Calculated properties

Measurements on undoped AlAs (F-43m) find a band gap of 2.17 eV (300 K, indirect). Hg substituting for Al in zinc-blende AlAs (F-43m) (1 in 27) was studied in r2SCAN+D3(BJ), where its calculated maximum gap around the Fermi energy equals 1.625 eV and its calculated energy separation between the highest filled and lowest empty states equals 0.000 eV.
Within DFT-PBEsol, the TaNbC₂(1 1 0) surface (P4/mmm) (6.7 Å slab) (remark: doubtful: it includes the strain energy of another functional's geometry) is found to have a surface energy of 1.87 J m-2.
Within DFT-r2SCAN, the SnGe(1 1 0) surface (F4̄3m) (slab thickness 4.4 Å, H-passivated) (remark: doubtful: it includes the strain energy of another functional's geometry) is found to have a surface formation energy with respect to the bulk and H₂ molecules of 0.396 J m-2.
the SnGeTe₂(0 1 0) surface (Cm) (4.3 Å slab) was studied in DFT-PBEsol, where its average nearest-neighbor distance equals 2.803 Å, its geometric slab thickness excluding atomic radii equals 2.258 Å and its shortest interatomic distance equals 2.755 Å.
Within optB88-vdW, a neutral Hf vacancy in HfSeTe (P3m1) (27-atom host supercell) is found to have an electronic DOS in a window of about ±0.4 eV centered on the Fermi energy of 0.327 states/eV per atom.
the AlAuLi₂As₂(112̄0) surface (R3m) (6.4 Å slab) was studied in DFT-PBEsol, where its surface energy equals 0.46 J m-2.
Within DFT-HSE06, the ZnMnS₂(112̄0) surface (P3m1) (7.7 Å slab) (remark: not the ground state) is found to have a total magnetic moment per atom of 1.25 μB per atom.
Within AM05, a neutral Mn-on-Co antisite defect in CoMnF₄ (Cmm2) (24-atom supercell, referenced to the pure elements) (remark: doubtful: it includes the strain energy of another functional's geometry) is found to have a ΔE_f of -2.15 eV.
the Co₂Fe(0 0 1) surface (I4/mmm) (5.3 Å slab) was studied in DFT (LDA), where its total magnetic moment per atom equals 1.96 μB per atom.
As measured, Mg0.5Zn0.5O (alloy) has a band gap of 4.5 eV (film). The (11-20) surface of MgZnO2 (P-6m2) (8.8 Å film) was studied in HSE06@PBE, where its calculated energy band gap equals 2.91 eV.
Within DFT-r2SCAN, a neutral N interstitial in Ir₃RhO₈ (P2/m) (24-atom supercell, referenced to the pure elements) (remark: doubtful: it includes the strain energy of another functional's geometry) is found to have a ΔE_f of 3.80 eV.
Within DFT (LDA), Sc₂InN₃ (Amm2) (remark: doubtful: it includes the strain energy of another functional's geometry) is found to have a ΔE_f of -1.49 eV atom⁻¹.